| Compound | Symmetry | System | Theory | Result |
|---|---|---|---|---|
| C13H14ClNO2S2 | P21, no. 4 | - | r²SCAN+rVV10 shifted to the HSE06 gap | static refractive index n(0) 1.76; electronic dielectric constant 3.11; refractive index at 589 nm 1.81; optical birefringence (λ → ∞) 0.186; birefringence value (Δn) at λ = 589 nm 0.219; ν_d 20 |
| Li2GeS3 | Cmc21 | - | r2SCAN meta-GGA | splitting of the top two valence bands 0.00 eV |
| yttrium tin telluride Y5SnTe5 | C2/m, no. 12 | - | r²SCAN+rVV10 | cell volume per atom 31.6 Å3/atom |
| perovskite SrPdH3 | - | - | r2SCAN meta-GGA | N_4d(E_F) of Sr in states/(eV·Sr atom) 0.20; N_4d(E_F) of Pd in states/(eV·Pd atom) 0.24; N_1s(E_F) of H in states/(eV·H atom) 0.053 |
| silver cobalt oxide AgCoO2 | P63/mmc, no. 194 | - | HSE06 hybrid DFT | calculated bandgap energy 2.74 eV |
| Mg2Zr2GaAl intermetallic | P-6m2, no. 187 | - | r2SCAN meta-GGA | ε_2^inter(0.5 eV) 52; ε_2^inter(0.75 eV) 29; ε_2^inter(1 eV) 30; ε_2^inter(1.25 eV) 25; ε_2^inter(1.5 eV) 23; ε_2^inter(2 eV) 18 |
| SrCa4Au5 intermetallic | P4/mmm, no. 123 | - | r2SCAN meta-GGA | ε_2^inter(3 eV) 7.5; ε_2^inter(5 eV) 5.4 |
| CsYGeS3 | P21/m, no. 11 | - | r²SCAN+rVV10 | CBM effective mass 0.53 mₑ |
| NiSb(PO4)2 | P21/m | 121Sb Mössbauer spectrum | r2SCAN meta-GGA | Sb isomer shift relative to InSb -2.87 mm/s; quadrupole coupling eQV_zz at the Sb site 2.08 mm/s; EFG tensor eigenvalue V_zz for Sb -4.74 ×10²¹ V/m²; η_Q(Sb) 0.08 |
| Li2UMo2O10 | P-1 | - | r2SCAN meta-GGA | n(U 6d) per atom summed over filled states 1.6; centroid of the occupied U 6d PDOS (E_VBM = 0) -2.99 eV; n(U 5f) per atom summed over filled states 2.6; centroid of the occupied U 5f PDOS (E_VBM = 0) -1.51 eV; n(Mo 4d) per atom summed over filled states 3.4; centroid of the occupied Mo 4d PDOS (E_VBM = 0) -3.62 eV |
| calcium chromium germanide CaCrGe3 | P63/mmc, no. 194 | - | r2SCAN meta-GGA | shortest Ge–Ge distance 2.52 Å; minimum Cr–Ge interatomic distance 2.54 Å; minimum Ca–Ge interatomic distance 3.09 Å |
| barium silver manganese selenide BaAgMnSe3 | P21/m, no. 11 | - | r2SCAN meta-GGA | heat of formation -1.10 eV per atom |
| Cu2MgS2 | P-3m1 | - | r2SCAN meta-GGA | in-plane (ab) hole effective mass 1.6 mₑ; hole effective mass along [001] 0.51 mₑ |
| LaY3Ni2 intermetallic | C2/m, no. 12 | - | r2SCAN meta-GGA | shortest Ni–Ni distance 2.43 Å; minimum La–Ni interatomic distance 2.74 Å; minimum Y–Ni interatomic distance 2.78 Å |
| cesium protactinium vanadium oxide CsPaV2O7 | P4/mmm, no. 123 | - | r2SCAN meta-GGA | net magnetization 0.00 Bohr magnetons per atom |
| Pd6AuZn intermetallic | P4/mmm, no. 123 | - | r2SCAN meta-GGA | average partial charge on palladium by Bader partitioning -0.07 e; average partial charge on gold by Bader partitioning -0.16 e; average partial charge on zinc by Bader partitioning 0.59 e |